{"formula": "the aqueous cleavage of the Si-Si bond of SiH2F-SiH3 (a cluster model of silicon) by NH2O⁻", "case": "3 further explicit waters, etchant at 1 mol/L, associative path", "xc": "DLPNO-CCSD(T)/CBS//B3LYP-D4 plus ωB97M-V/SMD solvation", "remark": "this method missed its lab check; the change with temperature is unreliable; rough, as its top isn't a saddle", "per-bond log10 TST rate (rate in s⁻¹) for 1 M etchant at T = 80 °C": 1.5}
{"formula": "the gas-phase ligand exchange MoO(CH3)3Cl + Al(CH3)3 → MoO(CH3)4 + Al(CH3)2Cl", "xc": "ωB97M-V//ωB97X-D3(BJ)", "remark": "not checked against measurements", "enthalpy change from reactants to products at 298 K [kJ mol⁻¹]": -0.7, "molar Gibbs energy change on reaction at 100 °C and a pressure of 1 bar [kJ mol⁻¹]": -6.1, "molar Gibbs energy change on reaction at 200 °C and a pressure of 1 bar [kJ mol⁻¹]": -7.8, "molar Gibbs energy change on reaction at 300 °C and a pressure of 1 bar [kJ mol⁻¹]": -9.6, "molar Gibbs energy change on reaction at 400 °C and a pressure of 1 bar [kJ mol⁻¹]": -11.4}
{"formula": "Pt solute atom at the [001] symmetric tilt Σ5 (310) grain boundary in face-centred cubic Rh", "case": "one solute atom per 0.91 nm²", "xc": "RPBE", "remark": "the same calculation in r2SCAN missed its lab check", "impurity segregation energy from substitutional solution in bulk rhodium, energetically most favourable site (negative if bound) [eV]": -0.17}
{"formula": "c-silicon", "case": "Se_Si-Te_Si associate, charge +1, spin 1/2, about C3v symmetry, nucleus: Si with 4 Si at 2.35 to 2.36 Å, 3.68 Å from the atom with the most spin, mean of 6 alike", "xc": "HSE06", "remark": "probably depends on the cell's size; sensitive to the k-mesh; the isotropic part lacks core polarization", "²⁹Si principal hyperfine coupling constant (smallest in magnitude) [MHz]": -13.5, "intermediate-magnitude principal value of the ²⁹Si hyperfine tensor [MHz]": -14.4, "silicon-29 hyperfine interaction along the principal axis of strongest coupling [MHz]": -15.9}
{"formula": "tungsten mononitride", "sg": "Pm-3m, No. 221", "case": "V_W–S complex, S next to 3 W and 3 N, host N displaced off the lattice sites, including the vacancy's formation, S taken from S2 gas, removed W referred to the pure element", "xc": "RPBE on rescaled r2SCAN geometries", "remark": "not checked against measurements", "E_sol (no ZPE) [eV]": 2.94, "dissolution energy with r2SCAN zero-point correction [eV]": 2.99}
{"formula": "ditungsten carbide", "sg": "P-31m, No. 162", "case": "solute Na atoms, rich limits set by the pure elements or spontaneous vacancies, ignoring other compounds", "xc": "PBEsol on r2SCAN geometries", "remark": "not checked against measurements", "equilibrium interstitial diffusion activation energy Q in the W-rich limit, measured from its lowest-energy site [eV]": 5.88, "equilibrium interstitial diffusion activation energy Q in the C-rich limit, measured from its lowest-energy site [eV]": 5.99}
{"formula": "bixbyite yttrium oxide", "case": "Al_Y-Ca_Y associate, charge -1, C1 symmetry, further mode above the host's phonon bands: the highest of 2, largest on an O with 3 Y as neighbours", "xc": "r2SCAN", "mode frequency (harmonic) [cm^-1]": 649}
{"formula": "reaction Co(EtCp)2* → Co(cyclo[C(CHCH3)CHCHCHCH])(EtCp)* + H* on Si-terminated CoSi2(111) precovered with 4.0 CH3 per nm²", "case": "1.49 nm² cell", "xc": "harmonic transition-state theory on r2SCAN+rVV10//rev-vdW-DF2", "remark": "the same calculation in rev-vdW-DF2 missed its lab check on clean surfaces' barriers; any barrier to entering the layer is left out; may be too fast, as any rise to the separated fragments isn't counted", "log10 of the probability of reaction per impinging gas molecule at 300 °C, provided the layer does not block it": -6.3}
{"formula": "amorphous In2O3 network", "case": "one H2 molecule, at one cell's bottleneck, in a ring of 3 In and 3 O atoms, centred 1.81 Å from the nearest atom of the undisturbed glass, closest contact H to O 1.71 Å", "xc": "rev-vdW-DF2 on r2SCAN+rVV10 geometries", "remark": "not checked against measurements; a learned potential made the glass; for the intact gas, which may also react with the glass; the barrier is only a lower bound for its path", "permeation activation energy EP (maximum along the most favorable pathway through the glass, measured from the free gas) [eV]": 2.43, "percolation barrier for diffusion through the glass, measured from the deepest site [eV]": 1.82}
{"formula": "titanium disilicide", "sg": "Fddd, No. 70", "case": "freestanding 0.62-nm-thick (010)-oriented thin film, with a the shortest axis and c the longest, 9 atomic layers, both faces Si-terminated and cut 0.72 Å above the next Ti layer, with 4.9 N atoms/nm² adsorbed in an ordered layer on the top face, 300 K, current along [10-1]", "xc": "r2SCAN", "remark": "not checked against measurements; partly reconstructed from the ideal cut", "G_ball/W (ΔEF = -0.2 eV) [G₀/nm]": 2.21, "G_ball/W (ΔEF = -0.1 eV) [G₀/nm]": 1.90, "G_ball/W (ΔEF = +0.1 eV) [G₀/nm]": 3.19, "G_ball/W (ΔEF = +0.2 eV) [G₀/nm]": 3.07}
{"formula": "the transition state of the gas-phase abstraction VOCl3 + CH3 → VOCl2 + CH3Cl", "case": "doublet path", "xc": "ωB97X-D3(BJ)", "absolute value of the imaginary frequency [cm^-1]": 507, "length of the additional V-C bond between the two reactants [Å]": 3.96, "Mayer bond order for the additional inter-reactant V-C bond": 0.14, "Hirshfeld fragment charge (first reactant) [e]": -0.09, "net unpaired spin population on the atoms from the first reactant": 0.26}
{"formula": "w-aluminum nitride", "case": "Ca_Al-V_N associate, charge 0, atom: Al with 3 N at 1.85 to 1.90 Å, 1.9 Å from the defect", "xc": "HSE06 ΔSCF on r2SCAN geometries", "remark": "such values missed their lab check, which had only other elements", "Al 2p binding energy shift with respect to the pristine bulk [eV]": 0.17}
{"formula": "gas-phase ligand exchange between WOF4 and SiCl(CH3)3 to form WOClF3 and SiF(CH3)3", "xc": "PW6B95-D3(BJ)//ωB97X-D3(BJ)", "remark": "not checked against measurements", "enthalpy change from reactants to products at 298 K [kJ mol⁻¹]": -17.6}
{"formula": "iron monoaluminide", "sg": "Pm-3m, No. 221", "case": "cleavage along the (111) plane, cut between atomic planes 0.82 Å apart, with Fe outermost on one side and Al on the other", "xc": "r2SCAN", "remark": "a lower, probably false magnetic state was set aside", "normal traction Tn at rigid opening δ = 0.15 Å [GPa]": 20.4, "normal traction Tn at rigid opening δ = 0.3 Å [GPa]": 31.9, "normal traction Tn at rigid opening δ = 0.45 Å [GPa]": 37.6, "normal traction Tn at rigid opening δ = 0.6 Å [GPa]": 39.6, "normal traction Tn at rigid opening δ = 0.65 Å [GPa]": 39.8, "normal traction Tn at rigid opening δ = 0.8 Å [GPa]": 38.8}
{"formula": "near-interface C interstitial in nitrided SiO2/4H-SiC on the polar faces", "case": "0.6 Å into the amorphous SiO2 from interface 2, the C face, (000-1), of 4H-SiC against nitrided SiO2, bonded to 1 C + 1 O at charge +2, bonded to 1 C + 1 O + 1 Si at charge -2", "xc": "HSE06", "remark": "one site in one model; the defect moves or rebonds away from this site", "net spin magnetic moment in charge state -2 [μ_B]": 0.00, "shortest bond distance from the C atom, to a neighboring C, charge state -2 [Å]": 1.494, "IAO partial charge on C (charge state -2) [e]": -0.54}
{"formula": "Si–Si bond rupture in aqueous medium with HF2⁻ as the etching species (silicon represented by the cluster Si(SiH3)F2–SiH3)", "case": "1 further explicit water, etchant at 1 mol/L, associative path", "xc": "LC-ωPBE-D3(BJ)/SMD//B3LYP-D4", "remark": "this method missed its lab check; in ωB97M-V/SMD it lies below a neighboring minimum, so is no barrier from that side; with so few waters the separated reactants lie too high, so the etchant seems too reactive", "free energy of TS3 with respect to the isolated reactants at 25 °C for Si–F bond formation with 2 hydrogen transfers [kJ mol⁻¹]": 70.4}
{"formula": "W substituting for Ru at the coincidence interface of RuAl(110) with Ta-terminated WC-type TaN(0001)", "case": "one solute atom per 1.51 nm², matched at 6:10 surface cells, rotated by 24.7°, TaN strained by 1.6% and -0.5%", "xc": "r2SCAN", "remark": "not checked against measurements; an idealized interface, with no sites tried inside the TaN", "min E_seg vs. substitutional solute in bulk RuAl (E_seg < 0: segregation favored) [eV]": 0.03}
{"formula": "monoclinic ZrO2", "sg": "P21/c", "case": "Cl on O's site next to Y on Zr's site, charge +1, spin 1/2, on the O site with 3 Zr at a mean 2.09 Å, about C1 symmetry, nucleus: Cl with 2 O at 2.37 to 2.70 Å, 3 Zr at 2.47 to 3.03 Å and 1 Y at 2.74 Å, part of the defect, 2.37 Å from the atom with the most spin", "xc": "HSE06", "remark": "this charge is never the stable one; the isotropic part lacks core polarization; in a test radical the isotropic part was over 25% off the all-electron value", "isotropic part of the ³⁵Cl hyperfine interaction [MHz]": 67.8, "axial part b of the chlorine-35 hyperfine interaction (where A∥ = a + 2b) [MHz]": 26.4}
{"formula": "HfO2", "sg": "Pca21", "case": "Mg on Hf's site next to Sc on Hf's site, charge 0, spin 1/2, about C1 symmetry, nucleus: O with 2 Hf at 2.12 to 2.16 Å and 1 Mg at 2.43 Å, with the most spin", "xc": "r2SCAN on HSE06 geometries", "remark": "a lower, rearranged state exists; the electron may be partly the host's own; in a test radical the isotropic part was over 25% off the all-electron value", "¹⁷O A_iso [MHz]": -86.8, "axial component of the ¹⁷O hyperfine tensor, (A∥ − A_iso)/2 [MHz]": -110}
{"formula": "Cl-terminated Ge(111) (one Cl per top Ge atom) with 4.8 Cl per nm² additionally adsorbed", "case": "reaction Cl(g) → Cl(surface), 1.25 nm² cell", "xc": "rev-vdW-DF2//r2SCAN+rVV10", "remark": "r2SCAN+rVV10 missed its lab check on metals; a rebuilt layer, which a real surface needn't reach", "integral reaction energy at this coverage, averaged from zero coverage [eV]": -2.39}
{"formula": "the aqueous cleavage of the Si-C bond of Si(OH)2-CH2 in the ring Si(OH)2CH2(SiH2CH2)2 (a cluster model of SiC or SiCO) by HF2⁻", "case": "3 further explicit waters, etchant at 1 mol/L, associative path", "xc": "r2SCAN-D4/SMD//B3LYP-D4", "remark": "this method missed its lab check", "Δ‡G at 25 °C (greatest increase from the reactants or any preceding local minimum) [kJ mol⁻¹]": 140.5, "per-bond log10 TST rate (rate in s⁻¹) for 1 M etchant at T = 25 °C": -11.8}
{"formula": "InAl3As4", "sg": "P-43m, No. 215", "case": "La_Al defect, an ordered alloy, in the growth that favours it most, with chemical potentials relative to the elements of -3.61 eV for La and -1.22 eV for Al", "xc": "r2SCAN with HSE06 band edges", "remark": "not converged with the cell's size; not checked against measurements", "E_form at the VBM (q = +2) [eV]": 2.91, "E_form at the VBM (q = +1) [eV]": 2.22, "E_form at the VBM (q = 0) [eV]": 2.34, "midgap formation energy [eV]": 2.34}
{"formula": "argutite (germanium dioxide)", "case": "As_Ge-Si_Ge associate, charge 0, spin 1/2, about C2v symmetry, nucleus: O with 2 Ge at 1.87 to 1.90 Å and 1 As at 1.95 Å, 1.95 Å from the atom with the most spin, mean of 2 alike", "xc": "r2SCAN on HSE06 geometries", "remark": "this charge is never the stable one", "¹⁷O nuclear quadrupole coupling e²Qq/h [MHz]": 8.29, "∫(ρ↑ − ρ↓) dV over the atom's Voronoi cell [electrons]": 0.091}
{"formula": "gaseous RuCp(CO)", "case": "name: carbonyl(cyclopentadienyl)ruthenium", "xc": "G0W0@ωB97X-D3(BJ)//ωB97X-D3(BJ)", "remark": "not checked against measurements", "binding energy of occupied level 19, counted from the highest, with levels of like energy grouped [eV]": 33.4}
{"formula": "SiO2-covered Si(001) (model #3)", "case": "Si atom (bonded to 1 H at 1.49 Å and 3 Si at 2.27 to 2.36 Å; bonded to the added H; 2.0 Å into the Si from the interface) at a Si vacancy with added H (charge +1; 3.1 Å into the Si from the interface) in a stack", "xc": "r2SCAN ΔSCF on HSE06 geometries", "remark": "atoms' shifts narrowly missed their lab check; one small model of the interface; atoms move off their sites; the frozen core made Si's shifts 12% too large in test molecules", "Si 2p chemical shift relative to the same atom in the absence of the defect [eV]": 0.23}
{"formula": "In on Al's site near the interface of amorphous Al2O3 on amorphous In3GaZn2O8", "case": "0.4 Å into the amorphous In3GaZn2O8 from interface 1, at a site bonded to 5 O", "xc": "r2SCAN", "remark": "one site in one model; shallow levels aren't counted", "thermodynamically stable charge state for all Fermi levels in the gap of amorphous In3GaZn2O8 [e]": 0.00}
{"formula": "tungsten disilicide", "sg": "I4/mmm, No. 139", "case": "V_W-V_Si divacancy", "xc": "r2SCAN", "remark": "this method missed its lab check on diffusion in compounds; uses lower magnetic states in which it wasn't relaxed; may not be converged with the cell's size", "defect formation energy (effective), E_f^eff, for the on-stoichiometry crystal at 300 °C [eV]": 3.47}
{"formula": "Ag-for-Ta substitution in amorphous Ta4N5", "case": "mean over sites", "xc": "r2SCAN", "remark": "not checked against measurements; a learned potential made the glass; some hops differ from the host atom's; only 2 sites gave a value; sites were chosen for an easy hop of the host's atom", "binding energy to a neighboring Ta vacancy (positive = attractive) [eV]": -0.60}
{"formula": "initially bare tetragonal SrTiO3(001), TiO2-ended, after adsorbing 9.9 HF per nm²", "case": "removal of one surface atom as TiF4(g), 1.21 nm² cell", "xc": "rev-vdW-DF2//r2SCAN+rVV10", "remark": "not checked against measurements; a rebuilt layer, which a real surface needn't reach; an upper bound", "energy cost of removal at the easiest site found, with any ligands abstracted from the surface [eV]": 3.96}
{"formula": "Bi on Ta's site in amorphous Ni50Ta50", "case": "mean over sites", "xc": "RPBE on r2SCAN geometries", "remark": "not checked against measurements; a learned potential made the glass; some hops end in hardly any well; only 2 sites gave a value; sites were chosen for an easy hop of the host's atom", "energy barrier for hopping into an adjacent Ta vacancy [eV]": 0.14}
{"formula": "Al2Ti", "sg": "Cmmm, No. 65", "case": "site-exchange disorder, long-range order parameter 0.74, where 1 is ordered and 0 random, begun with parallel moments", "xc": "PBEsol", "remark": "relaxed without spin", "rough proportion of the projected density of states (PDOS) at the Fermi energy due to titanium [%]": 90, "rough proportion of the projected density of states (PDOS) at the Fermi energy due to aluminum [%]": 10}
{"formula": "reaction Al(CH3)3Cl* + TiCl3* → Al(CH3)2Cl* + Ti(CH3)Cl3* on the Al-terminated Al3Ti(110) surface", "xc": "r2SCAN+rVV10//rev-vdW-DF2", "remark": "this method puts whole depositions too far uphill; may include the slab's own magnetism; an adsorbate has partly split", "ΔE_rxn (species adsorbed separately) [eV]": -0.59}